First-principles data

tetragonal (P42/nmc) Hf0.5Zr0.5O2 with La on 6.25% of the cation sites, Ge on 3.12% of the cation sites and compensating vacancies on 1.56% of the O sites (stress-free, one quasi-random Zr15Hf14La2GeO63 cell) was studied in hybrid DFT (HSE06) (remark: not checked against measurements), where its calculated bandgap (counting any defect levels) equals 5.82 eV.
Within HSE06 on r2SCAN+rVV10 geometries, layered hexagonal (held flat) AlN with Lu on 16.7% of the cation sites (clamped to the wurtzite phase's (0001) plane at +3% biaxial strain, one quasi-random Al40Lu8N48 cell) (remark: this method missed its lab check) is found to have a calculated bandgap (counting any defect levels) of 3.42 eV.
Within DFT (PBEsol), wurtzite Ga0.75Sc0.25N with La on 16.7% of the cation sites (stress-free, one quasi-random Ga28Sc12La8N48 cell) (remark: the same calculation in HSE06 missed its lab check) is found to have a calculated bandgap (counting any defect levels) of 1.53 eV.
the P21/c monoclinic phase of Hf$_{0.5}$Zr$_{0.5}$O$_2$ with Be dopants at 3.12% of cation sites and charge-neutralizing O vacancies at 1.56% of sites (epitaxially strained to the (001) plane of the polar phase at 0% biaxial strain, in its own lowest-energy orientation, single Zr$_{16}$Hf$_{15}$BeO$_{63}$ SQS) was studied in DFT (PBEsol) (remark: not checked against measurements), where its calculated bandgap (counting any defect levels) equals 3.68 eV.
Within HSE06 on r2SCAN+rVV10 geometries, rock salt Al0.75Sc0.25N with Mg on 6.25% of the cation sites and compensating vacancies on 2.08% of the N sites (stress-free, one quasi-random Al33Sc12Mg3N47 cell) (remark: this method missed its lab check) is found to have a calculated bandgap (counting any defect levels) of 1.84 eV.
cubic rocksalt (B1) AlN with magnesium and zirconium substituting 16.7% and 16.7% of the cations, respectively (fully relaxed, single Al$_{32}$Mg$_8$Zr$_8$N$_{48}$ SQS) was studied in DFT-LDA (remark: the same calculation in HSE06 missed its lab check), where its calculated bandgap (counting any defect levels) equals 1.47 eV.
aluminum-doped monoclinic HfO$_2$ (P21/c) with a dopant cation fraction of 12.5%, compensating oxygen vacancies at a site fraction of 3.12% and the dopants filling neighboring cation planes one by one along the polar phase's c direction (Hf$_{28}$Al$_4$O$_{62}$ cell at its equilibrium lattice parameters) was studied in r2SCAN+rVV10 (remark: not checked against measurements), where its calculated bandgap (counting any defect levels) equals 4.73 eV.
antipolar Pbca-Hf$_{0.5}$Zr$_{0.5}$O$_2$ with 3.12% of the host cations replaced by zinc and 1.56% of the oxygen sites left vacant to compensate (fully relaxed, single Zr$_{16}$Hf$_{15}$ZnO$_{63}$ SQS) was studied in r2SCAN+rVV10 (remark: not checked against measurements), where its calculated bandgap (counting any defect levels) equals 4.11 eV.
Within DFT-LDA, the P21/c monoclinic phase of HfO$_2$ with In dopants at 12.5% of cation sites and charge-neutralizing O vacancies at 3.12% of sites (fully relaxed, single Hf$_{28}$In$_4$O$_{62}$ SQS) (remark: not checked against measurements) is found to have a calculated bandgap (counting any defect levels) of 3.52 eV.
vacancy-compensated Ba-doped Pca2₁ HfO$_2$, Ba on 3.12% of cation sites and vacancies on 1.56% of O sites (Hf$_{31}$BaO$_{63}$ SQS (one configuration), (111) film strained biaxially by +1%, collective polarization reversal, o-t-o path) was studied in HSE06 on r2SCAN+rVV10 geometries (remark: the tetragonal structure is distorted), where its calculated bandgap (at the transition state) equals 5.85 eV.
ZrO$_2$ in the tetragonal P42/nmc structure with Mn replacing 3.12% of the cations, charge-balanced by vacancies on 1.56% of the O sites (fully relaxed, single Zr$_{31}$MnO$_{63}$ SQS) was studied in DFT (PBEsol) (remark: not checked against measurements), where its calculated bandgap (counting any defect levels) equals 1.94 eV.
Sr-doped zinc-blende ZnO (25% of cations replaced) (fully relaxed, single Zn$_{36}$Sr$_{12}$O$_{48}$ SQS) was studied in HSE06 on r2SCAN+rVV10 geometries (remark: this method missed its lab check), where its calculated bandgap (counting any defect levels) equals 2.92 eV.